First-principles data

Crystal & Symmetry & System & Theory & Remark & Surface energy [J/m2] \\
\hline
Ti4Ag3 & I4/mmm & (110) surface, 10.2 Å film & EAM (force field) & - & 1.22 \\
Ta2Co3Au2(0001) & R-3m, #166 & thickness t = 19.9 Å & HSE06 & doubtful: it includes the strain energy of another functional's geometry & 1.27 \\
Pt4Cu & R-3m & (10-11) surface, 7.1 Å film & MEAM (force field) & - & 1.99 \\
B20 PdGa(001) & - & thickness t = 14.6 Å & r2SCAN & - & 1.17 \\